r2SCAN meta-GGA run on Cs2Sc2Sb2O7 [P-3m1] finished: DOS effective mass md* of the conduction band = 1.4 m₀, conduction band effective density of states Nc at 300 K = 4.1e+19 per cm³, spacing of the two lowest CBs = 0.85 eV, effective hole mass = 6.5 m₀, density-of-states mass md* for holes = 6.4 m₀, valence-band effective DOS at 300 K = 4.1e+20 per cm³
r2SCAN meta-GGA run on Gd4Si2O7S3 [I41/amd] finished: DOS effective mass md* of the conduction band = 9.2 m₀, conduction band effective density of states Nc at 300 K = 7e+20 per cm³, energy offset of the next same-spin conduction band = 0.00 eV, energy of the opposite-spin conduction band minimum above the CBM = 0.34 eV, effective hole mass = 7.6 m₀, density-of-states mass md* for holes = 4.6 m₀
r2SCAN+rVV10 run on C26H34Cl4NOPPd [P1] finished: DOS effective mass md* of the conduction band = 13 m₀, conduction band effective density of states Nc at 300 K = 1.2e+21 per cm³, spacing of the two lowest CBs = 0.29 eV, density-of-states mass md* for holes = 14 m₀, valence-band effective DOS at 300 K = 1.4e+21 per cm³, splitting of the top two valence bands = 0.05 eV
r2SCAN+rVV10 run on RbPdPaS3 [Cmcm] finished: DOS effective mass md* of the conduction band = 17 m₀, conduction band effective density of states Nc at 300 K = 1.7e+21 per cm³, spacing of the two lowest CBs = 0.00 eV, effective hole mass = 1.7 m₀, density-of-states mass md* for holes = 2.9 m₀, valence-band effective DOS at 300 K = 1.3e+20 per cm³
r2SCAN+rVV10 run on Ba5Ge2Te2 [Cmce] finished: DOS effective mass md* of the conduction band = 2.3 m₀, conduction band effective density of states Nc at 300 K = 8.6e+19 per cm³, spacing of the two lowest CBs = 0.00 eV, effective hole mass = 0.47 m₀, density-of-states mass md* for holes = 2.1 m₀, valence-band effective DOS at 300 K = 7.6e+19 per cm³
r2SCAN+rVV10 run on Na2NdPmTe4 [P2/m] finished: DOS effective mass md* of the conduction band = 1.1 m₀, conduction band effective density of states Nc at 300 K = 2.8e+19 per cm³, spacing of the two lowest CBs = 0.00 eV, effective hole mass = 0.65 m₀, density-of-states mass md* for holes = 1.2 m₀, valence-band effective DOS at 300 K = 3.2e+19 per cm³
r2SCAN meta-GGA run on CeScS3 [Pnma] finished: DOS effective mass md* of the conduction band = 16 m₀, conduction band effective density of states Nc at 300 K = 1.5e+21 per cm³, energy offset of the next same-spin conduction band = 0.00 eV, density-of-states mass md* for holes = 30 m₀, valence-band effective DOS at 300 K = 4.2e+21 per cm³, separation of the two highest valence bands in the VBM spin channel = 0.00 eV
r2SCAN+rVV10 run on CsNa5Se3 [Cmcm] finished: DOS effective mass md* of the conduction band = 0.25 m₀, conduction band effective density of states Nc at 300 K = 3.2e+18 per cm³, spacing of the two lowest CBs = 1.26 eV, effective hole mass = 2.3 m₀, density-of-states mass md* for holes = 7.2 m₀, valence-band effective DOS at 300 K = 4.8e+20 per cm³
r2SCAN+U+rVV10 run on PbHgMn2Cl8 [P2/m] finished: DOS effective mass md* of the conduction band = 1.1 m₀, conduction band effective density of states Nc at 300 K = 2.8e+19 per cm³, energy offset of the next same-spin conduction band = 0.16 eV, effective hole mass = 2.3 m₀, density-of-states mass md* for holes = 3.3 m₀, valence-band effective DOS at 300 K = 1.5e+20 per cm³
r2SCAN+rVV10 run on KAu3Te2 [P-3m1] finished: DOS effective mass md* of the conduction band = 0.69 m₀, conduction band effective density of states Nc at 300 K = 1.4e+19 per cm³, spacing of the two lowest CBs = 1.52 eV, effective hole mass = 0.41 m₀, density-of-states mass md* for holes = 0.84 m₀, valence-band effective DOS at 300 K = 1.9e+19 per cm³
r2SCAN+rVV10 run on C6H14ClNO [P21] finished: DOS effective mass md* of the conduction band = 1.2 m₀, conduction band effective density of states Nc at 300 K = 3.5e+19 per cm³, spacing of the two lowest CBs = 0.73 eV, effective hole mass = 13 m₀, density-of-states mass md* for holes = 14 m₀, valence-band effective DOS at 300 K = 1.3e+21 per cm³
r2SCAN meta-GGA run on AgCr2PaO8 [I-4m2] finished: DOS effective mass md* of the conduction band = 1.6 m₀, conduction band effective density of states Nc at 300 K = 4.9e+19 per cm³, energy offset of the next same-spin conduction band = 0.34 eV, energy of the opposite-spin conduction band minimum above the CBM = 0.05 eV, effective hole mass = 2.7 m₀, density-of-states mass md* for holes = 1.6 m₀
r2SCAN+U+rVV10 run on TlMnNpBr6 [P-31c] finished: DOS effective mass md* of the conduction band = 28 m₀, conduction band effective density of states Nc at 300 K = 3.7e+21 per cm³, energy offset of the next same-spin conduction band = 0.00 eV, effective hole mass = 31 m₀, density-of-states mass md* for holes = 18 m₀, valence-band effective DOS at 300 K = 1.9e+21 per cm³
r2SCAN meta-GGA run on KRaLaWO6 [F-43m] finished: DOS effective mass md* of the conduction band = 2.1 m₀, conduction band effective density of states Nc at 300 K = 7.7e+19 per cm³, spacing of the two lowest CBs = 0.86 eV, effective hole mass = 2.9 m₀, density-of-states mass md* for holes = 11 m₀, valence-band effective DOS at 300 K = 9e+20 per cm³
r2SCAN+rVV10 run on Y2SnS4 [Fd-3m] finished: DOS effective mass md* of the conduction band = 0.96 m₀, conduction band effective density of states Nc at 300 K = 2.4e+19 per cm³, spacing of the two lowest CBs = 0.00 eV, effective hole mass = 0.77 m₀, density-of-states mass md* for holes = 5.6 m₀, valence-band effective DOS at 300 K = 3.3e+20 per cm³
r2SCAN+rVV10 run on Ca2PbMgTe4 [P2/m] finished: DOS effective mass md* of the conduction band = 0.37 m₀, conduction band effective density of states Nc at 300 K = 5.6e+18 per cm³, spacing of the two lowest CBs = 0.39 eV, effective hole mass = 1.0 m₀, density-of-states mass md* for holes = 2.1 m₀, valence-band effective DOS at 300 K = 7.7e+19 per cm³